First-principles data

DFT (PBEsol) run on Al8PAs5Sb2 [Cm], neutral Sb vacancy (site 1 of 2), 48-atom cell finished: net magnetic moment of the simulation cell (spin only) = 0.995 μ_B, maximum local spin moment = 0.074 μ_B
r2SCAN meta-GGA run on HfZr₄CN₄ [#107] (remark: doubtful) finished: average DOS within approximately ±0.4 eV of the Fermi level = 0.273 states/eV per atom